Simulation summary

PBE+D3(BJ) gives rhombohedral WSSe [R3m] a mean electron mass of 0.52 electron masses.

r²SCAN gives rhombohedral In3LuGa4O12 [R3] a mean electron mass of 0.25 electron masses.